With r²SCAN, we obtain for an As interstitial defect in K2NiF4-type Ba2ZrO4 a change of the cell's net moment with one As atom added of 1 μB.